## SiO2 on the polar faces of 4H-SiC, C atom (bonded to 3 Si at 1.79 to 1.80 Å; 2.0 Å from the defect's centre; 5.9 Å into the 4H-SiC from the interface at the C face (000-1) of 4H-SiC) at a Si vacancy (charge -2; spin moment 2 μB; 3.8 Å into the 4H-SiC from the interface at the C face (000-1) of 4H-SiC) in a stack
r²SCAN ΔSCF on HSE06 geometries results
remark: atoms' shifts narrowly missed their lab check; one small model of the interface; the mean of any spin-split line
core-level C 1s binding-energy shift (relative to the same atom without the defect): -2.57 eV